Computed values

Task: estimate the MACE-MPA-0 (machine-learned potential) result for tetragonal ordered Hf0.5Ti0.5S2 (P-4m2).
Answer: lowest Γ-point phonon frequency excluding acoustic modes (imaginary reported as negative) 24.41 cm⁻¹

Q: What does MACE-MPA-0 (machine-learned potential) give for HfTaO4 (P-4m2)?
A: The lowest Γ-point phonon frequency excluding acoustic modes (imaginary reported as negative) is -81.40 cm⁻¹.

Q: What does TPSS give for a two-dimensional (2D) nanosheet of stannic sulfide (ε_biax = +3% in plane)?
A: The lowest Γ-point phonon frequency excluding acoustic modes (imaginary reported as negative) is 185.8 cm⁻¹.

Task: estimate the DFT (PBE) result for AlGaO3 (Cm).
Answer: lowest Γ-point phonon frequency excluding acoustic modes (imaginary reported as negative) 123.2 cm⁻¹

Q: What does r2SCAN meta-GGA give for Ge (P63/mmc)?
A: The lowest Γ-point phonon frequency excluding acoustic modes (imaginary reported as negative) is -56.96 cm⁻¹.

Q: What does PBE+D3(BJ) give for ZrSnS4 (P2/m) (at 1.5 GPa)?
A: The lowest Γ-point phonon frequency excluding acoustic modes (imaginary reported as negative) is 44.97 cm⁻¹.

Task: estimate the PET-OMat-S (machine-learned potential) result for tetragonal perovskite lead(II) titanate.
Answer: lowest Γ-point phonon frequency excluding acoustic modes (imaginary reported as negative) 93.90 cm⁻¹

Task: estimate the rVV10 result for WS2 (P63/mmc) (on the lattice of WSe2).
Answer: lowest Γ-point phonon frequency excluding acoustic modes (imaginary reported as negative) 11.91 cm⁻¹

Q: What does PET-OMat-S (machine-learned potential) give for trigonal HfTaAlC (P-3m1)?
A: The lowest Γ-point phonon frequency excluding acoustic modes (imaginary reported as negative) is 54.16 cm⁻¹.

Task: estimate the SevenNet-0 (machine-learned potential) result for tetragonal TaWCo6 (P4/mmm).
Answer: lowest Γ-point phonon frequency excluding acoustic modes (imaginary reported as negative) 83.40 cm⁻¹

Q: What does SevenNet-0 (machine-learned potential) give for trigonal IrCoNiSi6 (P3m1)?
A: The lowest Γ-point phonon frequency excluding acoustic modes (imaginary reported as negative) is 34.27 cm⁻¹.

Task: estimate the DFT-LDA result for rhombohedral AsSbSe3 (R3m).
Answer: lowest Γ-point phonon frequency excluding acoustic modes (imaginary reported as negative) 61.42 cm⁻¹

Q: What does MACE-MPA-0 (machine-learned potential) give for stannite Ag2ZnSnTe4?
A: The lowest Γ-point phonon frequency excluding acoustic modes (imaginary reported as negative) is 33.94 cm⁻¹.

Q: What does rVV10 give for GeBi2Te4 (R-3m) (at 2 GPa)?
A: The lowest Γ-point phonon frequency excluding acoustic modes (imaginary reported as negative) is 33.50 cm⁻¹.

Q: What does MACE-MPA-0 (machine-learned potential) give for monoclinic ordered Sc0.75Al0.25N (C2/m) ([100], [010] shear strain component = +2.25%)?
A: The lowest Γ-point phonon frequency excluding acoustic modes (imaginary reported as negative) is 180.5 cm⁻¹.

Q: What does PET-OMat-S (machine-learned potential) give for tetragonal ordered Ge0.75Si0.25 (P-4m2) (under uniaxial strain of +0.75% in the [100] direction)?
A: The lowest Γ-point phonon frequency excluding acoustic modes (imaginary reported as negative) is 88.49 cm⁻¹.

Q: What does MACE-MPA-0 (machine-learned potential) give for zinc-blende GaAs (F-43m) (+4.5% shear strain between [110] and [001])?
A: The lowest Γ-point phonon frequency excluding acoustic modes (imaginary reported as negative) is 243.9 cm⁻¹.

Q: What does DFT (PBE) give for hexagonal PtSb (P6_3/mmc) (constrained to the PtBi lattice)?
A: The lowest Γ-point phonon frequency excluding acoustic modes (imaginary reported as negative) is 20.86 cm⁻¹.

Q: What does DFT (PBE) give for a two-dimensional (2D) nanosheet of PbBrI?
A: The lowest Γ-point phonon frequency excluding acoustic modes (imaginary reported as negative) is 54.33 cm⁻¹.

Task: estimate the SevenNet-l3i5 (machine-learned potential) result for trigonal TiNb2N3 (P-3m1).
Answer: lowest Γ-point phonon frequency excluding acoustic modes (imaginary reported as negative) 93.94 cm⁻¹

Task: estimate the EAM (force field) result for monoclinic CoPtNi2 (C2/m).
Answer: lowest Γ-point phonon frequency excluding acoustic modes (imaginary reported as negative) 108.3 cm⁻¹

Q: What does DFT (PBE) give for hexagonal diamond Sn (P63/mmc)?
A: The lowest Γ-point phonon frequency excluding acoustic modes (imaginary reported as negative) is 28.58 cm⁻¹.

Task: estimate the MACE-MPA-0 (machine-learned potential) result for rhombohedral ordered CuCl0.5I0.5 (R-3m).
Answer: lowest Γ-point phonon frequency excluding acoustic modes (imaginary reported as negative) -82.87 cm⁻¹

Task: estimate the r2SCAN meta-GGA result for CsO (Immm) (on the lattice of RbO).
Answer: lowest Γ-point phonon frequency excluding acoustic modes (imaginary reported as negative) 93.66 cm⁻¹